Relaxed structures from a DFT study of Ge on Y's site next to N on O's site in Y2O3 (Ia-3); on the Y site with 6 O at a mean 2.28 Å

They can include metastable forms, forms that only their symmetry keeps from distorting, and reference structures, such as a clean host or a free molecule. Many lattices were held, and may come from another functional. Learned potentials proposed many of the starting structures, and made any amorphous part.

A supercell with the defect (1 Ge, 1 N, 95 O and 63 Y atoms, charge -1, net moment 1 μB), relaxed in HSE06:
160
Lattice="0 -10.6089 -10.6089 -10.6089 10.6089 0 10.6089 0 -10.6089" pbc="T T T"
O 6.789 -6.685 -20.163
O 9.52 -9.106 -19.803
O 1.382 -1.042 -19.69
Y 7.607 -5.3 -18.562
Y -2.304 0.004 -18.571
Y 5.303 -2.64 -18.228
Y -0.009 2.661 -18.216
O 9.223 -6.338 -17.385
O 3.926 -4.258 -17.407
O 1.381 1.06 -17.402
O 6.346 -6.793 -17.29
O 1.041 -3.81 -17.292
O -1.037 -1.483 -17.289
O 6.793 -3.92 -16.952
O 3.819 -1.377 -16.965
O -1.495 1.385 -16.932
Y 7.948 -7.61 -15.908
Y 0.003 -5.316 -15.9
Y 5.3 -5.305 -15.916
Y 2.649 -3 -15.923
Y -2.637 -2.312 -15.923
Y 0.002 0.003 -15.918
Y 2.652 2.304 -15.916
O 3.812 -6.714 -14.866
O -1.48 -3.913 -14.869
O 9.115 -3.924 -14.861
O 1.494 -1.378 -14.871
O -3.866 1.375 -14.876
O -4.242 -1.506 -14.559
O 3.826 -9.676 -14.451
O 4.262 -3.819 -14.539
O 6.362 -1.494 -14.537
O 1.046 1.491 -14.53
O -1.05 3.815 -14.53
O 6.663 -6.369 -14.412
O 1.387 -4.254 -14.43
O -1.379 -1.037 -14.424
O 3.925 1.038 -14.425
Y 5.28 -7.965 -13.606
Y 0 -2.651 -13.613
Y 3 -5.306 -13.257
Y -3.018 -0.009 -13.268
Y 2.303 0 -13.263
Y 7.613 0.001 -13.258
Y -2.312 5.3 -13.257
Y -2.297 -5.306 -13.25
Y 0.037 -7.989 -12.886
Y -5.311 -2.659 -12.942
Y 5.307 -2.655 -12.917
Y -0.006 2.648 -12.911
N -6.764 -1.004 -12.274
O 1.388 -6.29 -12.089
O -3.92 -4.268 -12.078
O 6.671 -4.263 -12.102
O 3.923 -1.046 -12.104
O -1.387 1.033 -12.105
O 1.379 4.257 -12.11
O 4.265 -6.794 -11.991
O -1.047 -3.797 -11.984
O 1.045 -1.487 -11.992
O -4.258 1.503 -12.008
O 6.337 1.484 -11.991
O 4.258 3.809 -11.99
O -1.08 6.755 -12.006
O 3.814 -3.922 -11.654
O -3.827 -1.379 -11.659
O 6.791 -1.386 -11.658
O 1.485 1.379 -11.654
O -1.491 3.909 -11.654
O -1.492 -6.674 -11.633
O 1.302 -9.053 -11.401
Y -7.997 -2.29 -10.654
Y -5.355 0.014 -10.655
Y 2.623 -7.59 -10.585
Y -5.307 -5.299 -10.609
Y -0.004 -5.296 -10.602
Y -2.663 -2.993 -10.607
Y 2.651 -2.304 -10.612
Y -0.004 -0.002 -10.611
Y 5.308 -0.002 -10.612
Y -2.659 2.292 -10.612
Y 7.963 2.305 -10.606
Y 2.65 3 -10.61
Y -5.308 5.3 -10.608
Y -0.001 5.308 -10.615
Y -2.647 7.609 -10.608
O -1.487 -1.375 -9.558
O 3.811 1.379 -9.571
O -3.813 3.92 -9.57
O 1.484 6.669 -9.56
O 1.492 -3.905 -9.548
O -6.784 1.404 -9.55
O -1.53 9.219 -9.528
O -6.344 -1.476 -9.253
O 1.032 -6.741 -9.185
O -4.262 -3.815 -9.222
O 4.263 -1.498 -9.236
O -1.043 1.489 -9.23
O 1.039 3.807 -9.239
O -4.256 6.786 -9.233
O -1.385 -4.243 -9.104
O 1.383 -1.038 -9.13
O -3.922 1.042 -9.13
O 6.668 1.04 -9.117
O -6.674 4.287 -9.087
O 3.92 4.254 -9.12
O -1.382 6.338 -9.128
Y 0.003 -2.636 -8.293
Y -5.3 2.647 -8.307
Y 5.301 2.651 -8.304
Y 0.002 7.966 -8.317
Y -7.609 0.005 -7.974
Y 3.005 -0.002 -7.965
Y -2.992 5.294 -7.961
Y 2.3 5.314 -7.968
Y 2.3 -5.289 -7.94
Y -2.299 0.005 -7.95
Y 0.002 2.65 -7.611
Y -5.297 7.942 -7.62
O -3.917 -1.044 -6.794
O 1.385 1.028 -6.817
O -1.373 4.256 -6.793
O -6.68 6.357 -6.775
O -3.929 9.551 -6.804
O 1.056 -3.784 -6.655
O -1.021 -1.472 -6.667
O -6.342 1.494 -6.677
O 4.268 1.476 -6.684
O -4.243 3.806 -6.683
O 3.818 -1.394 -6.368
O 1.494 3.936 -6.377
O -3.806 6.675 -6.357
O -1.482 1.379 -6.342
O -9.122 3.94 -6.325
Y -0.002 -5.286 -5.287
Y -2.628 -2.3 -5.301
Y -5.3 0 -5.308
Y 2.604 2.312 -5.313
Y -2.633 3.004 -5.285
Y -5.293 5.286 -5.309
Y -7.917 7.611 -5.284
Y -5.3 10.578 -5.337
Y 0.027 0.069 -5.245
O -3.811 1.378 -4.259
O -6.793 3.917 -4.261
O 1.721 -1.261 -4.103
O 0.897 1.71 -4.083
O -1.081 3.864 -3.907
O -6.333 6.765 -3.935
O -1.342 -1.043 -3.808
O -3.932 4.259 -3.806
O -9.219 6.391 -3.803
Y -5.304 2.648 -3
Y 0.019 -2.627 -2.934
Ge -7.926 10.433 -2.791
Y -7.605 5.303 -2.648
O -1.416 1.042 -1.494
O -9.752 8.938 -1.204
O -6.796 6.667 -1.045
Y 0.016 0.003 -0.026
